Relaxed structures from a DFT study of these cases:
- an N vacancy with added H near the interface of Si3N4 on the polar faces of Al0.25Ga0.75N
- an N vacancy near the interface of Si3N4 on the polar faces of Al0.25Ga0.75N

They can include metastable forms and reference structures, such as a clean host or a free molecule. Learned potentials proposed many of the starting structures, and made any amorphous part.

A periodic cell (Al20Ga55H22N145Si50, charge -1, net moment 1 μB), relaxed in HSE06:
292
Lattice="11.4786 0 0 -0.4415 11.4701 0 -0.3003 -0.2072 23.7841" pbc="T T T"
H 7.318 10.291 0.016
N 10.197 1.189 0.47
N 0.036 6.623 0.53
N 9.171 4.4 0.672
N 6.99 1.963 0.788
N 3.827 2.703 0.827
N 0.749 3.513 0.83
N 6.087 5.015 0.762
N 2.121 8.888 0.85
N 10.562 9.669 0.83
N 4.303 11.063 0.766
N 1.633 0.401 0.95
N 8.304 7.361 0.916
N 5.243 8.031 0.911
N 3.096 5.797 0.95
N 7.475 10.405 1.005
Ga 8.741 2.484 1.241
Ga 10.138 7.846 1.341
Al 9.252 10.955 1.33
Ga 6.54 0.256 1.421
Ga 3.359 0.88 1.434
Al 0.405 1.667 1.354
Ga 5.686 3.174 1.391
Ga 10.95 4.863 1.392
Ga 7.832 5.563 1.442
Ga 1.784 7.038 1.38
Al 0.836 10.177 1.431
Ga 2.578 4.086 1.457
Al 4.758 6.258 1.454
Ga 6.986 8.617 1.549
Ga 3.9 9.316 1.499
N 8.792 2.492 3.241
N 9.227 10.914 3.243
N 0.357 1.74 3.268
N 5.659 3.298 3.343
N 10.965 4.834 3.301
N 10.099 7.824 3.294
N 0.857 10.058 3.335
N 6.529 0.18 3.367
N 3.491 0.935 3.377
N 2.574 4.041 3.399
N 7.823 5.528 3.36
N 4.821 6.316 3.369
N 1.727 7.097 3.372
N 3.898 9.302 3.422
N 6.948 8.593 3.45
Ga 1.684 0.429 3.925
Ga 10.098 1.22 3.945
Ga 6.997 1.99 3.925
Ga 9.205 4.264 3.942
Al 3.037 5.815 3.928
Ga 3.9 2.737 3.986
Ga 0.801 3.505 3.966
Al 6.081 5.035 3.964
Ga -0.041 6.595 4.008
Ga 8.329 7.323 3.987
Al 5.22 8.061 4.028
Al 2.138 8.837 4.006
Ga 10.544 9.622 3.954
Ga 7.452 10.407 3.99
Ga 4.345 11.125 4.038
N 6.089 5.014 5.835
N 2.992 5.827 5.848
N 1.691 0.436 5.892
N 10.099 1.196 5.891
N 6.987 1.928 5.889
N 3.888 2.728 5.92
N 0.775 3.524 5.915
N 9.261 4.266 5.877
N 8.332 7.325 5.91
N 5.205 8.109 5.905
N 2.167 8.833 5.902
N 10.531 9.613 5.903
N 7.424 10.415 5.939
N -0.042 6.546 5.953
N 4.368 11.108 5.982
Al 6.551 0.182 6.538
Ga 8.762 2.471 6.507
Ga 5.666 3.232 6.525
Ga 2.569 4.034 6.525
Al 10.982 4.783 6.524
Ga 7.867 5.517 6.476
Ga 4.773 6.299 6.519
Al 1.715 7.078 6.504
Al 3.901 9.342 6.534
Ga 3.452 0.942 6.566
Ga 0.384 1.717 6.562
Ga 10.079 7.84 6.599
Ga 6.997 8.593 6.569
Ga 0.828 10.121 6.564
Ga 9.212 10.888 6.563
N 6.54 0.183 8.433
N 8.761 2.454 8.438
N 10.997 4.776 8.412
N 7.8 5.433 8.361
N 1.723 7.084 8.388
N 3.931 9.31 8.418
N 3.422 0.98 8.521
N 0.419 1.684 8.526
N 5.616 3.238 8.472
N 2.611 3.994 8.48
N 4.824 6.294 8.468
N 10.052 7.872 8.546
N 6.981 8.559 8.516
N 0.847 10.173 8.53
N 9.217 10.887 8.508
Ga 9.199 4.268 9.006
Al 6.093 4.987 9.031
Ga -0.051 6.596 9.046
Ga 10.089 1.21 9.115
Ga 6.981 1.973 9.084
Al 3.892 2.738 9.102
Ga 0.842 3.505 9.131
Ga 3.023 5.804 9.098
Al 5.233 8.064 9.053
Ga 2.161 8.843 9.123
Ga 7.432 10.369 9.105
Ga 4.314 11.115 9.068
Al 1.72 0.442 9.173
Ga 10.558 9.664 9.222
Ga 8.27 7.169 9.283
N 9.224 4.274 10.919
N 6.102 4.966 10.916
N 5.161 8.093 10.93
N 3.903 2.766 11
N 2.988 5.84 11.043
N 0.045 6.647 10.962
N 4.261 11.058 11.01
N 1.718 0.492 11.094
N 10.074 1.298 11.053
N 7.032 1.99 11.052
N 0.827 3.504 11.123
N 2.181 8.822 11.093
N 7.41 10.47 11.052
N 10.65 9.852 11.236
Ga 7.896 5.752 11.34
H 8.65 8.331 11.314
Ga 10.966 4.882 11.496
Ga 4.818 6.263 11.549
Ga 6.459 0.193 11.591
Al 0.355 1.721 11.641
Al 8.784 2.58 11.559
Ga 5.673 3.24 11.616
Ga 10.222 7.985 11.638
Ga 6.966 8.609 11.557
Al 3.92 9.28 11.615
Ga 3.493 0.989 11.703
Al 1.712 7.074 11.69
Ga 9.136 11.027 11.745
Ga 2.608 4.063 11.773
Ga 0.987 10.169 11.875
H 0.24 1.53 13.223
H 3.758 1.149 13.298
N 8.133 5.857 13.319
N 6.083 0.026 13.425
N 8.922 2.97 13.364
N 10.811 5.223 13.426
N 5.024 6.108 13.459
N 10.048 7.871 13.535
N 6.971 8.323 13.471
N 1.417 7.167 13.564
N 4.059 8.7 13.572
N 5.564 3.146 13.732
N 2.949 4.287 13.659
N 9.007 0.03 13.808
H -0.015 4.55 13.848
Si 9.142 4.617 13.834
N 1.592 9.858 13.833
H 6.537 3.392 13.939
Si 8.42 7.459 13.953
Si 5.492 7.622 14.04
H 4.277 9.633 13.957
Si -0.193 6.851 14.118
Si 4.551 4.66 14.21
H 0.438 2.675 14.286
Si 2.391 8.368 14.323
Si 5.585 1.36 14.436
H 9.307 11.012 14.355
Si 8.818 1.752 14.548
Si 6.946 11.208 14.483
N 0.544 3.409 14.998
N 7.242 1.406 15.143
Si 2.167 3.915 15.119
Si 0.892 10.627 15.114
N 1.515 0.828 15.385
N 9.185 4.382 15.518
N 10.665 10.679 15.53
N 3.359 2.753 15.712
N 8.46 7.854 15.693
N 4.648 0.481 15.772
N 10.077 1.873 15.755
N 5.679 7.662 15.758
N 6.582 10.193 15.788
N 4.695 4.843 15.949
N -0.381 6.793 15.87
Si 10.581 3.502 15.979
N 2.799 8.06 16.02
Si -0.115 0.841 16.127
Si 3.017 1.192 16.144
H 9.026 5.168 16.131
N 1.938 5.254 16.262
Si 7.032 8.596 16.27
Si 9.801 7.591 16.731
Si 4.527 3.353 16.838
Si 4.367 7.943 16.752
N 1.274 10.045 16.756
Si 5.261 10.877 16.77
H 6.396 2.055 16.912
Si 0.48 5.754 17.003
Si 3.434 5.402 17.055
Si -0.379 10.223 17.145
N 11.026 4.228 17.442
Si 2.5 9.176 17.442
N 4.236 9.59 17.385
N 5.682 2.367 17.576
H 6.797 6.066 17.689
N 2.589 1.364 17.793
N 10.294 8.928 17.778
N -0.164 0.338 17.855
N 9.39 6.449 17.935
N 6.84 0.132 18.03
N 4.047 6.71 17.953
N 7.078 8.776 17.995
N 3.494 4.015 18.064
H 2.024 0.63 18.19
N 0.594 6.748 18.441
H 8.735 2.145 18.506
Si 7.921 6.007 18.637
Si 7.361 10.367 18.72
Si 2.669 2.74 18.795
Si 10.042 3.898 18.887
Si 5.903 1.289 19.003
N 9.628 2.218 18.983
N 8.339 4.442 19.186
Si 10.556 6.519 19.219
N 2.101 8.849 19.181
Si 10.35 0.696 19.272
N 8.969 10.679 19.35
Si 10.101 9.303 19.477
Si 6.494 8.133 19.556
Si 4.263 6.287 19.668
N 4.975 -0.052 19.808
N 1.288 3.036 19.816
Si 1.593 7.27 19.784
N 10.916 4.98 19.919
N 3.796 2.306 19.991
N 5.413 4.915 20.031
N 2.553 5.867 20.125
N 7.489 6.868 20.093
N 4.889 7.934 20.116
N 6.386 2.496 20.218
N 9.89 7.781 20.165
N 6.632 9.76 20.16
Si 7.093 4.067 20.287
N 2.132 0.322 20.356
N -0.033 9.895 20.431
Si 1.711 10.066 20.418
Si 1.109 4.662 20.46
Si 4.885 3.374 20.612
Si 4.778 9.748 20.643
Si 3.765 0.738 20.651
Si 1.121 1.604 20.897
H -0.391 10.708 20.944
N 10.982 0.939 20.992
Si 8.684 7.378 21.312
H 0.137 8.222 21.347
N 0.686 7.364 21.399
N 3.135 9.891 21.511
Si 7.254 10.093 21.759
N 8.368 0.275 22.018
N 7.342 4.326 22.028
N 0.759 4.826 22.174
N 9.536 6.03 22.207
N 8.19 8.744 22.169
N 5.525 10.151 22.245
N 4.06 0.937 22.33
N 4.504 3.641 22.27
H 7.566 0.818 22.355
Si 9.807 1.25 22.376
N 1.661 2.297 22.387
N 10.102 3.03 22.381
H 5.456 6.135 22.397
Si -0.177 6.238 22.492
Si 8.951 4.402 22.685
Si 5.758 4.745 22.794
Si 4.046 10.824 22.801
Si 3.415 2.408 22.892
Si 0.362 3.346 22.892
H 1.887 8.67 23.614
H 10.215 9.447 23.592
H 7.952 7.316 23.691
H 4.973 7.876 23.677

A periodic cell (Al20Ga55H22N145Si50, charge -2), relaxed in HSE06:
292
Lattice="11.4786 0 0 -0.4415 11.4701 0 -0.3003 -0.2072 23.7841" pbc="T T T"
H 7.303 10.304 0.011
N 10.194 1.192 0.468
N 0.032 6.624 0.529
N 9.168 4.403 0.67
N 6.985 1.969 0.78
N 3.824 2.706 0.823
N 0.745 3.514 0.829
N 6.084 5.018 0.757
N 2.11 8.891 0.846
N 10.555 9.671 0.826
N 4.297 11.066 0.759
N 1.626 0.403 0.945
N 3.089 5.799 0.94
N 8.299 7.364 0.909
N 5.234 8.033 0.903
N 7.468 10.411 0.998
Ga 8.735 2.488 1.244
Ga 10.132 7.849 1.343
Al 9.248 10.957 1.328
Ga 6.533 0.264 1.419
Ga 3.352 0.883 1.434
Al 0.4 1.669 1.358
Ga 5.682 3.179 1.392
Ga 10.947 4.865 1.397
Ga 7.827 5.566 1.441
Al 4.75 6.259 1.449
Ga 1.778 7.04 1.385
Al 0.826 10.18 1.434
Ga 2.574 4.09 1.458
Ga 6.979 8.621 1.542
Ga 3.89 9.32 1.492
N 8.784 2.499 3.239
N 9.222 10.919 3.237
N 0.35 1.745 3.267
N 5.65 3.305 3.341
N 10.957 4.839 3.303
N 10.089 7.827 3.291
N 0.843 10.062 3.335
N 6.516 0.191 3.357
N 3.479 0.941 3.375
N 2.565 4.046 3.397
N 7.814 5.532 3.355
N 4.809 6.317 3.36
N 1.716 7.099 3.372
N 6.936 8.599 3.441
N 3.882 9.309 3.41
Ga 1.674 0.432 3.934
Ga 10.09 1.226 3.948
Ga 6.988 1.999 3.93
Al 3.027 5.819 3.936
Ga 3.892 2.743 3.991
Ga 0.793 3.511 3.973
Ga 9.194 4.272 3.952
Al 6.073 5.043 3.969
Ga -0.054 6.601 4.02
Ga 8.317 7.327 3.99
Al 5.202 8.066 4.014
Al 2.125 8.842 4.008
Ga 10.532 9.621 3.967
Ga 7.443 10.419 3.978
Ga 4.334 11.13 4.037
N 6.08 5.025 5.837
N 2.977 5.832 5.847
N 1.677 0.438 5.895
N 10.089 1.205 5.888
N 6.976 1.942 5.885
N 3.878 2.733 5.921
N 0.764 3.53 5.917
N 9.249 4.278 5.882
N 8.309 7.336 5.905
N 5.172 8.114 5.878
N 2.149 8.839 5.898
N 10.512 9.606 5.914
N 7.413 10.44 5.912
N -0.061 6.555 5.961
N 4.356 11.114 5.975
Al 6.538 0.196 6.536
Ga 8.751 2.481 6.516
Ga 5.657 3.245 6.536
Ga 2.558 4.04 6.536
Al 10.971 4.791 6.539
Ga 7.855 5.534 6.509
Ga 4.761 6.31 6.524
Al 1.699 7.084 6.512
Ga 6.962 8.619 6.531
Al 3.884 9.347 6.535
Ga 3.44 0.946 6.572
Ga 0.372 1.723 6.571
Ga 10.043 7.835 6.639
Ga 0.809 10.12 6.579
Ga 9.198 10.894 6.565
N 6.521 0.212 8.423
N 8.752 2.462 8.44
N 10.99 4.779 8.419
N 7.801 5.47 8.395
N 1.712 7.09 8.386
N 6.903 8.637 8.428
N 3.903 9.322 8.415
N 3.407 0.983 8.52
N 0.411 1.688 8.529
N 5.607 3.253 8.477
N 2.604 3.999 8.485
N 4.817 6.306 8.466
N 0.821 10.167 8.538
N 9.207 10.894 8.501
N 10.002 7.856 8.587
Ga 9.189 4.283 9.022
Al 6.096 5.006 9.047
Ga 10.081 1.212 9.122
Ga 6.973 1.986 9.095
Al 3.884 2.742 9.107
Ga 0.833 3.511 9.145
Ga 3.017 5.815 9.106
Ga -0.062 6.603 9.083
Al 5.221 8.086 9.056
Ga 2.147 8.845 9.135
Ga 7.411 10.389 9.094
Ga 4.307 11.121 9.069
Al 1.705 0.436 9.18
Ga 10.523 9.646 9.242
Ga 8.142 7.299 9.38
N 9.246 4.202 10.928
N 6.089 4.932 10.929
N 5.224 8.099 10.925
N 3.892 2.748 11.002
N 3.022 5.838 11.046
N 0.115 6.639 10.97
H 9.277 6.647 11.01
N 7.415 10.495 11.033
N 4.264 11.057 11.008
N 1.712 0.475 11.098
N 10.088 1.276 11.059
N 7.031 1.982 11.063
N 0.835 3.498 11.132
N 2.214 8.821 11.098
N 10.644 9.826 11.245
Ga 7.891 5.635 11.384
Ga 7.232 8.54 11.446
Ga 10.973 4.904 11.491
Ga 4.85 6.284 11.535
Ga 6.462 0.174 11.591
Al 0.362 1.715 11.646
Al 8.795 2.539 11.575
Ga 5.658 3.214 11.621
Ga 10.054 7.989 11.636
Al 3.971 9.265 11.601
Ga 3.486 0.972 11.704
Al 1.738 7.071 11.691
Ga 9.139 11 11.722
Ga 2.615 4.067 11.767
Ga 0.986 10.137 11.871
H 0.251 1.536 13.232
H 3.758 1.14 13.301
N 6.086 0.024 13.43
N 8.933 2.951 13.381
N 10.816 5.218 13.432
N 8.125 5.823 13.36
N 7.007 8.309 13.424
N 5.038 6.109 13.452
N 1.442 7.154 13.573
N 10.062 7.875 13.562
N 4.08 8.697 13.566
N 5.57 3.138 13.741
N 2.962 4.283 13.661
N 9.01 0.025 13.82
H 0 4.548 13.837
N 1.609 9.847 13.839
H 6.547 3.384 13.933
Si 9.156 4.599 13.851
Si 8.435 7.446 13.944
H 4.295 9.633 13.942
Si 5.526 7.628 14.003
Si -0.178 6.851 14.106
Si 4.564 4.665 14.201
H 0.452 2.667 14.288
Si 2.413 8.359 14.315
Si 5.596 1.356 14.439
H 9.309 10.994 14.351
Si 6.952 11.198 14.479
Si 8.827 1.735 14.562
N 0.561 3.396 15.006
Si 2.181 3.91 15.116
Si 0.908 10.613 15.116
N 7.248 1.395 15.155
N 1.528 0.816 15.39
N 9.202 4.364 15.537
N 10.682 10.667 15.537
N 3.369 2.747 15.716
N 5.696 7.661 15.737
N 8.469 7.843 15.697
N 4.657 0.476 15.78
N 10.09 1.86 15.77
N 6.595 10.186 15.79
N 4.706 4.84 15.946
N -0.365 6.783 15.873
Si 10.601 3.489 15.986
N 2.817 8.052 16.021
Si -0.101 0.829 16.127
Si 3.028 1.186 16.146
H 9.053 5.161 16.137
N 1.951 5.247 16.266
Si 7.045 8.587 16.264
Si 9.814 7.582 16.722
Si 4.389 7.937 16.736
Si 4.539 3.35 16.833
N 1.292 10.038 16.764
Si 5.273 10.87 16.765
H 6.403 2.047 16.905
Si 3.449 5.4 17.05
Si 0.493 5.749 17.001
Si -0.361 10.213 17.148
N 11.045 4.219 17.45
Si 2.52 9.164 17.438
N 4.255 9.581 17.386
N 5.695 2.365 17.575
H 6.808 6.06 17.686
N 2.596 1.362 17.795
N 10.308 8.918 17.78
N -0.148 0.327 17.861
N 9.403 6.444 17.936
N 4.067 6.707 17.949
N 6.852 0.127 18.03
N 7.086 8.77 17.994
N 3.51 4.014 18.066
H 2.019 0.635 18.186
N 0.606 6.74 18.446
H 8.763 2.137 18.47
Si 7.933 6.003 18.633
Si 7.371 10.36 18.717
Si 2.677 2.741 18.791
Si 10.054 3.894 18.886
Si 5.916 1.286 18.997
N 9.637 2.212 18.982
N 8.349 4.437 19.186
Si 10.566 6.515 19.218
N 2.114 8.843 19.183
Si 10.36 0.689 19.27
N 8.977 10.672 19.351
Si 10.111 9.297 19.474
Si 6.502 8.13 19.552
Si 4.273 6.285 19.663
N 4.982 -0.052 19.805
N 1.295 3.035 19.816
Si 1.603 7.266 19.785
N 10.922 4.977 19.923
N 3.798 2.308 19.994
N 5.423 4.912 20.031
N 2.565 5.865 20.128
N 7.497 6.865 20.09
N 4.898 7.931 20.117
N 6.391 2.493 20.217
N 9.899 7.777 20.166
N 6.638 9.757 20.159
Si 7.1 4.065 20.284
N 2.138 0.32 20.357
N -0.024 9.889 20.432
Si 1.72 10.063 20.414
Si 1.116 4.66 20.459
Si 3.771 0.739 20.647
Si 4.892 3.373 20.609
Si 4.786 9.747 20.639
Si 1.127 1.603 20.895
H -0.382 10.703 20.944
N 10.987 0.937 20.993
Si 8.69 7.375 21.308
H 0.147 8.219 21.348
N 0.695 7.362 21.403
N 3.143 9.89 21.508
Si 7.26 10.091 21.756
N 8.373 0.274 22.014
N 7.345 4.324 22.026
N 0.764 4.825 22.174
N 9.54 6.027 22.205
N 8.195 8.741 22.165
N 5.531 10.152 22.243
N 4.065 0.938 22.326
N 4.507 3.642 22.266
H 7.572 0.815 22.354
Si 9.811 1.25 22.376
N 1.664 2.297 22.386
N 10.104 3.03 22.378
H 5.463 6.135 22.391
Si -0.173 6.236 22.493
Si 8.953 4.402 22.685
Si 5.761 4.745 22.79
Si 4.05 10.825 22.797
Si 3.417 2.409 22.889
Si 0.363 3.345 22.891
H 1.87 8.669 23.61
H 10.208 9.447 23.588
H 7.95 7.319 23.685
H 4.964 7.877 23.669

A periodic cell (Al20Ga55H22N145Si50, charge -2), relaxed in HSE06:
292
Lattice="11.4786 0 0 -0.4415 11.4701 0 -0.3003 -0.2072 23.7841" pbc="T T T"
H 7.326 10.29 0.01
N 10.206 1.191 0.465
N 0.045 6.624 0.524
N 9.177 4.401 0.666
N 6.999 1.963 0.783
N 3.836 2.705 0.826
N 0.757 3.514 0.825
N 6.098 5.015 0.76
N 2.138 8.89 0.837
N 10.575 9.672 0.82
N 4.313 11.064 0.766
N 1.646 0.405 0.936
N 3.112 5.796 0.936
N 8.315 7.363 0.91
N 5.256 8.031 0.907
N 7.484 10.406 0.998
Ga 8.748 2.486 1.245
Ga 10.15 7.849 1.336
Al 9.262 10.957 1.324
Ga 6.553 0.257 1.424
Ga 3.37 0.882 1.436
Al 0.417 1.667 1.351
Ga 5.697 3.174 1.393
Ga 10.957 4.862 1.387
Ga 7.842 5.565 1.441
Ga 1.801 7.039 1.369
Al 0.853 10.18 1.42
Ga 2.589 4.089 1.455
Al 4.771 6.259 1.454
Ga 6.999 8.618 1.547
Ga 3.915 9.316 1.5
N 8.805 2.495 3.239
N 9.238 10.92 3.231
N 0.372 1.739 3.261
N 5.676 3.3 3.343
N 10.978 4.83 3.29
N 10.119 7.826 3.283
N 0.882 10.061 3.318
N 6.546 0.181 3.367
N 3.508 0.938 3.374
N 2.589 4.043 3.393
N 7.839 5.53 3.354
N 4.84 6.317 3.366
N 1.752 7.098 3.355
N 6.966 8.594 3.444
N 3.92 9.302 3.42
Ga 1.701 0.43 3.928
Ga 10.112 1.223 3.947
Ga 7.013 1.991 3.935
Ga 9.218 4.268 3.947
Al 3.057 5.816 3.93
Ga 10.564 9.633 3.935
Ga 3.916 2.74 3.99
Ga 0.816 3.505 3.966
Al 6.101 5.037 3.972
Ga -0.015 6.589 3.989
Ga 8.346 7.324 3.987
Al 5.244 8.062 4.037
Al 2.158 8.838 4.001
Ga 7.468 10.405 3.998
Ga 4.361 11.126 4.042
N 6.118 5.017 5.84
N 3.021 5.825 5.842
N 1.711 0.441 5.887
N 10.112 1.202 5.888
N 7.005 1.928 5.892
N 3.908 2.73 5.919
N 0.794 3.52 5.91
N 9.277 4.269 5.877
N 0 6.528 5.917
N 8.365 7.328 5.901
N 5.238 8.11 5.912
N 2.191 8.833 5.892
N 10.557 9.638 5.866
N 7.441 10.41 5.942
N 4.387 11.109 5.981
Al 6.569 0.179 6.548
Ga 8.778 2.478 6.52
Ga 5.686 3.237 6.536
Ga 2.586 4.035 6.53
Al 11 4.781 6.523
Ga 7.895 5.53 6.506
Ga 4.799 6.299 6.53
Al 1.743 7.075 6.498
Ga 10.138 7.848 6.541
Al 3.927 9.339 6.539
Ga 3.47 0.944 6.571
Ga 0.398 1.716 6.566
Ga 7.037 8.583 6.606
Ga 0.85 10.122 6.562
Ga 9.23 10.889 6.565
N 6.552 0.18 8.437
N 8.77 2.46 8.447
N 11.009 4.77 8.405
N 7.827 5.458 8.387
N 1.768 7.08 8.375
N 10.177 7.899 8.434
N 3.958 9.307 8.417
N 3.437 0.983 8.52
N 0.428 1.683 8.525
N 5.631 3.242 8.476
N 2.623 3.992 8.481
N 4.847 6.292 8.471
N 0.881 10.184 8.519
N 9.229 10.887 8.504
N 7.03 8.539 8.553
Ga 9.203 4.284 9.036
Al 6.121 4.998 9.049
Ga -0.011 6.595 9.03
Ga 10.094 1.207 9.122
Ga 6.991 1.969 9.094
Al 3.905 2.74 9.107
Ga 0.847 3.506 9.136
Ga 3.047 5.802 9.105
Al 5.266 8.057 9.073
Ga 2.181 8.841 9.121
Ga 7.444 10.354 9.129
Ga 4.326 11.112 9.074
Al 1.732 0.444 9.177
Ga 10.584 9.657 9.201
Ga 8.446 7.192 9.36
N 9.188 4.295 10.944
N 6.061 4.94 10.925
N 0.092 6.607 10.939
N 5.098 8.093 10.936
N 3.885 2.751 11.003
N 2.988 5.826 11.047
N 4.244 11.057 11.014
N 1.703 0.482 11.097
N 10.056 1.288 11.059
N 7.021 1.978 11.06
N 0.813 3.49 11.124
N 2.163 8.82 11.092
N 7.378 10.439 11.062
N 10.633 9.831 11.21
Ga 7.793 5.852 11.394
H 8.54 8.398 11.405
Ga 10.944 4.881 11.483
Ga 10.134 7.913 11.489
Ga 6.452 0.172 11.592
Al 0.339 1.709 11.642
Al 8.77 2.588 11.564
Ga 5.656 3.222 11.616
Ga 4.806 6.26 11.557
Ga 6.921 8.497 11.598
Al 3.892 9.285 11.624
Ga 3.475 0.98 11.705
Al 1.713 7.065 11.688
Ga 9.113 10.988 11.714
Ga 2.594 4.056 11.767
Ga 0.947 10.148 11.864
H 0.229 1.532 13.228
H 3.749 1.149 13.305
N 6.057 0.019 13.428
N 8.898 2.967 13.375
N 10.783 5.223 13.42
N 8.087 5.857 13.374
N 5.003 6.113 13.474
N 10.007 7.857 13.455
N 1.398 7.163 13.564
N 6.924 8.364 13.557
N 4.031 8.697 13.594
N 5.547 3.142 13.74
N 2.937 4.28 13.66
N 8.98 0.027 13.816
H -0.039 4.556 13.839
Si 9.114 4.619 13.835
N 1.57 9.852 13.84
H 6.522 3.385 13.94
Si 8.392 7.476 13.945
H 4.246 9.631 13.974
Si -0.232 6.863 14.076
Si 5.464 7.624 14.072
Si 4.538 4.659 14.21
H 0.421 2.679 14.278
Si 2.365 8.362 14.328
Si 5.566 1.354 14.434
H 9.281 11.003 14.35
Si 8.794 1.742 14.549
Si 6.921 11.192 14.48
N 0.529 3.407 14.997
N 7.218 1.396 15.148
Si 2.151 3.913 15.114
Si 0.876 10.627 15.115
N 1.497 0.83 15.388
N 9.172 4.381 15.524
N 10.65 10.678 15.536
N 3.339 2.752 15.719
N 8.459 7.877 15.692
N 4.627 0.479 15.78
N 10.057 1.871 15.76
N 5.656 7.647 15.792
N 6.555 10.196 15.802
N -0.399 6.808 15.851
Si 10.566 3.502 15.973
N 4.679 4.84 15.953
N 2.778 8.061 16.036
Si -0.133 0.843 16.123
Si 3 1.19 16.147
H 9.025 5.178 16.124
N 1.925 5.254 16.259
Si 7.015 8.597 16.258
Si 9.792 7.601 16.724
Si 4.511 3.351 16.838
Si 4.346 7.944 16.771
N 1.262 10.058 16.764
Si 5.242 10.879 16.775
H 6.376 2.05 16.906
Si 0.464 5.767 16.982
Si 3.418 5.399 17.055
Si -0.391 10.229 17.149
N 11.016 4.234 17.435
Si 2.482 9.181 17.445
N 4.218 9.593 17.401
N 5.668 2.365 17.577
H 6.786 6.07 17.688
N 2.576 1.361 17.799
N 10.289 8.931 17.784
N -0.176 0.343 17.857
N 9.383 6.456 17.931
N 6.833 0.134 18.035
N 4.023 6.705 17.964
N 7.072 8.777 17.993
N 3.482 4.014 18.069
H 2 0.633 18.19
N 0.586 6.751 18.432
H 8.74 2.147 18.482
Si 7.915 6.011 18.631
Si 7.354 10.366 18.716
Si 2.657 2.739 18.796
Si 10.036 3.903 18.878
Si 5.899 1.29 19.001
N 9.619 2.223 18.985
N 8.331 4.446 19.18
Si 10.549 6.523 19.21
N 2.089 8.85 19.187
Si 10.342 0.7 19.272
N 8.961 10.682 19.355
Si 10.096 9.307 19.479
Si 6.488 8.134 19.551
Si 4.252 6.286 19.67
N 4.97 -0.048 19.81
N 1.275 3.036 19.815
Si 1.583 7.269 19.777
N 10.908 4.984 19.915
N 3.781 2.311 20
N 5.405 4.917 20.032
N 2.541 5.865 20.128
N 7.484 6.87 20.091
N 4.883 7.933 20.117
N 6.378 2.499 20.215
N 9.886 7.782 20.163
N 6.626 9.761 20.159
Si 7.088 4.07 20.282
N 2.127 0.321 20.362
N -0.041 9.896 20.441
Si 1.704 10.065 20.424
Si 1.1 4.663 20.454
Si 4.878 3.377 20.61
Si 4.774 9.75 20.642
Si 3.759 0.74 20.653
Si 1.117 1.605 20.897
H -0.398 10.713 20.949
N 10.977 0.941 20.992
Si 8.679 7.378 21.308
H 0.132 8.222 21.346
N 0.681 7.366 21.396
N 3.132 9.892 21.514
Si 7.251 10.095 21.755
N 8.366 0.277 22.02
N 7.343 4.325 22.023
N 0.755 4.827 22.169
N 9.534 6.032 22.205
N 8.188 8.745 22.164
N 5.524 10.152 22.244
N 4.06 0.937 22.331
N 4.506 3.642 22.27
H 7.569 0.815 22.375
Si 9.807 1.251 22.376
N 1.663 2.3 22.384
N 10.104 3.031 22.377
H 5.461 6.134 22.396
Si -0.178 6.239 22.488
Si 8.953 4.403 22.68
Si 5.762 4.744 22.793
Si 4.048 10.825 22.802
Si 3.417 2.409 22.892
Si 0.364 3.347 22.889
H 1.91 8.674 23.602
H 10.227 9.451 23.583
H 7.962 7.317 23.686
H 4.985 7.876 23.673
